Calculated properties

aqueous Mo-O scission with NH3 as the etching species (MoO2(OH)-OMoO2OH cluster for MoO3), 3 additional explicit waters, etchant concentration 1 mol/L, via initial coordination of the entering group to the metal by r2SCAN-D4/SMD//B3LYP-D4 (remark: this method missed its lab check; the change with temperature is unreliable; B3LYP-D4 and ωB97M-V disagree, so the saddle may be misplaced; the metal has fewer neighbors than in many solids, so may react far more easily than its film; the metal may hold too few waters; ωB97M-V's barriers on metals are below measured ones; forms with a further bridge, which can be much lower, were left out) -> lg(k/s⁻¹) per bond from Eyring theory at 80 °C and c(etchant) = 1 mol/L 1.2
the aqueous cleavage of the Ge-Si bond of Ge(OH)2-Si on an edge of a ten-atom cage cut from silicon and capped with H, as on a (100) face, with Si elsewhere (a cluster model of SiGe) by HF2⁻, 3 further explicit waters, etchant at 1 mol/L, associative path by LC-ωPBE-D3(BJ)/SMD//B3LYP-D4 (remark: this method missed its lab check; the change with temperature is unreliable; ωB97M-V's barriers for Ge and SiGe are far above those from measured etch rates) -> lg(k/s⁻¹) per bond from Eyring theory at 80 °C and c(etchant) = 1 mol/L -9.1
the aqueous cleavage of the Ge-O bond of GeH3-OH by water, 3 further explicit waters, in pure water, associative path by LC-ωPBE-D3(BJ)/SMD//B3LYP-D4 (remark: this method missed its lab check; the change with temperature is unreliable) -> log10 of the pseudo-first-order Eyring rate constant per bond in s⁻¹ at 80 °C in pure water -2.9, log10 of the pseudo-first-order Eyring rate constant per bond in s⁻¹ at 160 °C in pure water -1.4
the aqueous cleavage of the Si-O bond of Si(OH)3-OH by water, no further explicit waters, etchant at 1 mol/L, associative path by PBE0-D3(BJ)/SMD//B3LYP-D4 (remark: this method missed its lab check; the change with temperature is unreliable) -> log10 of the pseudo-first-order Eyring rate constant per bond in s⁻¹ at 80 °C in pure water -8.1, log10 of the pseudo-first-order Eyring rate constant per bond in s⁻¹ at 160 °C in pure water -5.2
the aqueous cleavage of the Mo-O bond of MoO2(OH)-OMoO2OH (a cluster model of MoO3) by OH⁻, no further explicit waters, etchant at 1 mol/L, hydrolysis by PBE0-D3(BJ)/SMD//B3LYP-D4 (remark: this method missed its lab check; the change with temperature is unreliable; the metal has fewer neighbors than in many solids, so may react far more easily than its film; the metal may hold too few waters; with so few waters the barrier may be far off; ωB97M-V's barriers on metals are below measured ones; forms with a further bridge, which can be much lower, were left out) -> lg(k/s⁻¹) per bond from Eyring theory at 80 °C and c(etchant) = 1 mol/L 8.8
aqueous-phase F⁻ + SiH3-SiH3 step cleaving the Si-Si bond (cluster representation of silicon), with 1 more explicit water and 1 M etchant, adduct-forming associative path by LC-ωPBE-D3(BJ)/SMD//B3LYP-D4 (remark: this method missed its lab check; the change with temperature is unreliable; rough, as its top isn't a saddle; with so few waters the barrier may be far off) -> lg(k/s⁻¹) per bond from Eyring theory at 80 °C and c(etchant) = 1 mol/L 1.3
the aqueous cleavage of the Sn-O bond of Sn(OH)2F-OSn(OH)3 (a cluster model of SnO2) by acid hydrolysis with H3O⁺, 3 further explicit waters, etchant at 1 mol/L, hydrolysis by LC-ωPBE-D3(BJ)/SMD//B3LYP-D4 (remark: this method missed its lab check; the change with temperature is unreliable; the metal has fewer neighbors than in many solids, so may react far more easily than its film; the metal may hold too few waters; ωB97M-V's barriers on metals are below measured ones; forms with a further bridge, which can be much lower, were left out) -> lg(k/s⁻¹) per bond from Eyring theory at 80 °C and c(etchant) = 1 mol/L 5.1, lg(k/s⁻¹) per bond from Eyring theory at 160 °C and c(etchant) = 1 mol/L 6.4
the aqueous cleavage of the Si-O bond of Si(C6H5)(OH)2-OSiH3 (a cluster model of a low-k film or a silane's monolayer) by OH⁻, 3 further explicit waters, etchant at 1 mol/L, associative path by ωB97M-V/C-PCM//B3LYP-D4 (remark: this method missed its lab check; the change with temperature is unreliable) -> lg(k/s⁻¹) per bond from Eyring theory at 80 °C and c(etchant) = 1 mol/L 6.2
the aqueous cleavage of the Si-C bond of Si(OSiH3)2(OH)-CH3 (a cluster model of a low-k organosilicate) by F⁻ with NH4⁺, 3 further explicit waters, etchant at 1 mol/L, its parts already together, direct path with no adduct by r2SCAN-D4/SMD//B3LYP-D4 (remark: this method missed its lab check; the change with temperature is unreliable) -> log10 of the reaction rate per bond in 1/s from the Eyring equation at 80 °C with the preassociated etchant complex at 1 M -13.0
oxidative attack of H2O2 on the Ge–Si bond of the Ge(SiH3)(OH)2–SiH3 cluster model of SiGe in water, 1 additional explicit water molecule(s), etchant 1 mol/L, stepwise oxidation by ωB97M-V/SMD//B3LYP-D4 (remark: this method missed its lab check; ωB97M-V's barriers for Ge and SiGe are far above those from measured etch rates) -> lg(k/s⁻¹) per bond from Eyring theory at 25 °C and c(etchant) = 1 mol/L -3.0, log k_2 (Eyring, per bond, k_2 in M⁻¹ s⁻¹, 25 °C, infinite dilution) -3.0
aqueous reaction of water with the SiGe model cluster Si(GeH3)(OH)2-GeH3 that breaks the Si–Ge bond, 3 additional explicit water molecules, pure water, associative mechanism by LC-ωPBE-D3(BJ)/SMD//B3LYP-D4 (remark: this method missed its lab check; the change with temperature is unreliable; ωB97M-V's barriers for Ge and SiGe are far above those from measured etch rates) -> log10 of the pseudo-first-order Eyring rate constant per bond in s⁻¹ at 80 °C in pure water -1.1, log10 of the pseudo-first-order Eyring rate constant per bond in s⁻¹ at 160 °C in pure water 0.0
HF-assisted oxidation by H2O2 in water of the Si-Ge bond in a Si(OH)3-GeH3 cluster representing SiGe, 3 more explicit waters, c(etchant) = 1 mol/L, etchant preassembled, oxidation in multiple steps by r2SCAN-D4/SMD//B3LYP-D4 (remark: this method missed its lab check; the change with temperature is unreliable; ωB97M-V's barriers for Ge and SiGe are far above those from measured etch rates) -> log10 of the reaction rate per bond in 1/s from the Eyring equation at 80 °C with the preassociated etchant complex at 1 M 3.2
the aqueous cleavage of the Si-N bond of Si(OH)3-N(SiH3)2 (a cluster model of silicon nitride) by acetic acid, 3 further explicit waters, etchant at 1 mol/L, associative path by LC-ωPBE-D3(BJ)/SMD//B3LYP-D4 (remark: this method missed its lab check; the change with temperature is unreliable; ωB97M-V's Si-N barriers are far below those from measured etch rates) -> lg(k/s⁻¹) per bond from Eyring theory at 80 °C and c(etchant) = 1 mol/L -0.6
aqueous Mo-O scission with HF as the etching species (MoO2(OH)-OMoO2OH cluster for MoO3), no further explicit solvent waters, etchant at 1 M, metal binds the new group first by r2SCAN-D4/SMD//B3LYP-D4 (remark: this method missed its lab check; the change with temperature is unreliable; the metal has fewer neighbors than in many solids, so may react far more easily than its film; the metal may hold too few waters; ωB97M-V's barriers on metals are below measured ones; forms with a further bridge, which can be much lower, were left out) -> lg(k/s⁻¹) per bond from Eyring theory at 80 °C and c(etchant) = 1 mol/L 7.5
oxidation of the Si-Si bond in the silicon cluster model SiH2(SiH3)-SiH3 by H2O2 in aqueous solution, stepwise oxidation mechanism, 2 additional explicit waters, etchant concentration 1 mol/L by LC-ωPBE-D3(BJ)/SMD//B3LYP-D4 (remark: this method missed its lab check; the change with temperature is unreliable) -> lg(k/s⁻¹) per bond from Eyring theory at 80 °C and c(etchant) = 1 mol/L -7.8
Si–N bond cleavage in Si(NHSiH3)F2-NHSiH3 (a silicon nitride cluster model) by OH⁻ with N(CH3)4⁺ in aqueous solution, extra explicit H2O: 3, etchant: 1 mol/L, preassociated, mechanism: associative by r2SCAN-D4/SMD//B3LYP-D4 (remark: this method missed its lab check; the change with temperature is unreliable; ωB97M-V's Si-N barriers are far below those from measured etch rates) -> log10 of the reaction rate per bond in 1/s from the Eyring equation at 80 °C with the preassociated etchant complex at 1 M 6.8
the aqueous cleavage of the Hf-O bond of Hf(OH)3-OHf(OH)3 (a cluster model of HfO2) by acid hydrolysis with H3O⁺, 2 further explicit waters, etchant at 1 mol/L, hydrolysis by r2SCAN-D4/SMD//B3LYP-D4 (remark: this method missed its lab check; the change with temperature is unreliable; the metal has fewer neighbors than in many solids, so may react far more easily than its film; the metal may hold too few waters; ωB97M-V's barriers on metals are below measured ones; forms with a further bridge, which can be much lower, were left out) -> lg(k/s⁻¹) per bond from Eyring theory at 80 °C and c(etchant) = 1 mol/L 5.0, lg(k/s⁻¹) per bond from Eyring theory at 160 °C and c(etchant) = 1 mol/L 6.5
wet chemical oxidation of the Si-Si bond in silicon (cluster model SiF3-SiH2SiH3) by aqueous HO2⁻, stepwise oxidation mechanism, 3 additional explicit waters, etchant concentration 1 mol/L by DLPNO-CCSD(T)/CBS//B3LYP-D4 plus ωB97M-V/SMD solvation (remark: this method missed its lab check; the change with temperature is unreliable; another path, with a much lower barrier, may be taken instead) -> lg(k/s⁻¹) per bond from Eyring theory at 80 °C and c(etchant) = 1 mol/L 1.4
Ge-O bond breaking in the cluster Ge(GeH3)(OH)2-OGeH3, modelling the native oxide of germanium, by HCl in aqueous solution, extra explicit H2O: 3, etchant: 1 mol/L, preassociated, mechanism: associative by r2SCAN-D4/SMD//B3LYP-D4 (remark: this method missed its lab check; the change with temperature is unreliable) -> log10 of the reaction rate per bond in 1/s from the Eyring equation at 80 °C with the preassociated etchant complex at 1 M 7.8
aqueous oxidation of the Si-As bond of SiF3-AsH2 (a cluster model of arsenic-doped silicon) by peracetic acid, stepwise oxidation mechanism, 3 additional explicit waters, etchant concentration 1 mol/L by PBE0-D3(BJ)/SMD//B3LYP-D4 (remark: this method missed its lab check; the change with temperature is unreliable) -> lg(k/s⁻¹) per bond from Eyring theory at 80 °C and c(etchant) = 1 mol/L 3.8
the aqueous cleavage of the Ti-O bond of Ti(OH)2F-OTi(OH)3 (a cluster model of TiO2) by HF2⁻, 3 further explicit waters, etchant at 1 mol/L, a path on which the metal first binds the new group by r2SCAN-D4/SMD//B3LYP-D4 (remark: this method missed its lab check; the metal has fewer neighbors than in many solids, so may react far more easily than its film; the metal may hold too few waters; ωB97M-V's barriers on metals are below measured ones; forms with a further bridge, which can be much lower, were left out) -> lg(k/s⁻¹) per bond from Eyring theory at 25 °C and c(etchant) = 1 mol/L 2.6
aqueous oxidation of the Si-Si bond of Si(NH2)3-SiH3 (a cluster model of silicon-rich nitride) by HO2⁻, stepwise oxidation mechanism, 3 additional explicit waters, etchant concentration 1 mol/L by ωB97M-V/C-PCM//B3LYP-D4 (remark: this method missed its lab check; the change with temperature is unreliable) -> lg(k/s⁻¹) per bond from Eyring theory at 80 °C and c(etchant) = 1 mol/L 5.6
aqueous oxidation of the Ge-Si bond of Ge(OH)-Si at a corner of a ten-atom cage cut from silicon and capped with H, as on a (111) face, with Si elsewhere (a cluster model of SiGe) by peracetic acid, stepwise oxidation mechanism, 3 additional explicit waters, etchant concentration 1 mol/L by LC-ωPBE-D3(BJ)/SMD//B3LYP-D4 (remark: this method missed its lab check; the change with temperature is unreliable; ωB97M-V's barriers for Ge and SiGe are far above those from measured etch rates) -> lg(k/s⁻¹) per bond from Eyring theory at 80 °C and c(etchant) = 1 mol/L -3.3
HF2⁻-induced rupture of the Si–Si bond in the model silicon cluster SiH3-SiH3 in water, 2 additional explicit water molecules, 1 M etchant, associative mechanism by LC-ωPBE-D3(BJ)/SMD//B3LYP-D4 (remark: this method missed its lab check; the change with temperature is unreliable) -> lg(k/s⁻¹) per bond from Eyring theory at 80 °C and c(etchant) = 1 mol/L -5.3